DFT results

With DFT-LDA, we obtain for IrPdSi [P4/nmm, tetragonal] a V/N of 13.8 Å³/atom.

With PBEsol+SOC, we obtain for Pd2Ni [I4/mmm, tetragonal] (FM ordering) a density of states within about 0.4 eV of the Fermi energy of 1.462 states/eV per atom, a largest on-site spin moment of 0.846 Bohr magnetons and a largest magnitude of the atomic orbital moment μL of 0.081 Bohr magnetons.

Calculations on KNbO3 [Amm2] with TASK yield a calculated direct band gap of 3.997 eV.

Calculations on Zr3GeP [Cm, monoclinic] (ordered Cm structure with 50% unlike-atom pairs) with HSE06 hybrid DFT yield a density of states within about 0.4 eV of the Fermi energy of 0.479 states/eV per atom.

Calculations on C4H5BrClN3 [P-1, triclinic] (at 1.5 GPa) with HSE06+D3(BJ) yield a calculated direct band gap of 3.316 eV.

With PET-OMat-S (machine-learned potential), we obtain for MgCN2 [R-3m, rhombohedral] (under uniaxial strain of -2% in the [0001] direction) a V/N of 11.1 Å³/atom.

Calculations on Fe4PtMn3 [C2/m] with r2SCAN meta-GGA (remark: doubtful: it includes the strain energy of another functional's geometry) yield a formation energy of 0.27 eV atom⁻¹.

Calculations on ordered Ti5Zn4In0.5Ga0.5 [I4/mmm, tetragonal] with GGA-PBEsol yield a lowest ω_opt(Γ) (< 0 if imaginary) of 65.48 cm-1.

Calculations on FePt2Co [Pmmm, orthorhombic] with HISS (remark: doubtful: the cell isn't fully relaxed) yield a density of states within about 0.2 eV of the Fermi energy of 0.220 states/eV per atom, a DOS spin polarization near EF of -23.52 % and a largest on-site spin moment of 3.587 Bohr magnetons.

Calculations on MgSiO3 ilmenite with mBJ yield a strong-absorption edge at α = 10 × 10⁴ cm⁻¹ of 8.984 eV, a reflectance at 589 nm of 5.545 %, an index of refraction n for 589 nm light of 1.616, an optical constant k at λ = 589 nm of 0.000, an index of refraction n for 193 nm light of 1.724 and an optical constant k at λ = 193 nm of 0.000. As measured, MgSiO3 (enstatite (orthorhombic)) has a refractive index of 1.65 (at 589 nm, single value).

Calculations on U2OsC2 [I4/mmm, tetragonal] ((001) in-plane biaxial strain of +3.6%) with r2SCAN meta-GGA (remark: doubtful) yield a DOS spin polarization near EF of 59.25 %, an energy relative to the unstrained structure of 40.10 meV atom⁻¹ and an avg. in-plane stress (+ = tension) of 9.923 GPa.

Calculations on SrNiCuSi [P63mc, hexagonal] with MACE-MPA-0 (machine-learned potential) yield a B0 of 64 GPa.

With PET-OMat-S (machine-learned potential), we obtain for Co2Ag2Ni [I4mm, tetragonal] a V/N of 13.6 Å³/atom.

With mTASK, we obtain for wurtzite CdTe [P63mc, hexagonal] (sheared by +3.6% between the [11-20] and [1-100] axes) a hole effective mass (harmonic mean over directions) of 0.337 m_e. Experiment gives unstrained CdTe (zincblende, F-43m) a hole mass of 0.66 m_e.

Calculations on CdB2O4 [Cccm, orthorhombic] with HSE06+BSE yield a reflectance at 589 nm of 9.470 % and an index of refraction n for 589 nm light of 1.889.

With TASK, we obtain for Li2TeI6 [R-3, rhombohedral] a hole effective mass (harmonic mean over directions) of 1.703 m_e.